DFT results

At the DFT-r2SCAN level, bixbyite-type thallium sesquioxide shows a magnetic moment of 0.00 μB/atom.